Task: estimate the r2SCAN with HSE06's shift result for amorphous Zr0.5Hf0.35Al0.15OxNy (N/(N+O) = 0.16) (remark: a learned potential made the glass).
Answer: calculated Tauc gap 3.840 eV and refractive index at 633 nm 2.234